First-principles data

Nb-Ni-Pt compound Nb₂NiPt (C2/m); PET-OMat-S (machine-learned potential) (remark: doubtful: the cell and its end members may not have kept one structure); enthalpy of mixing ΔH_mix from the Pmma end members NbPt and NbNi: 9.257 meV per atom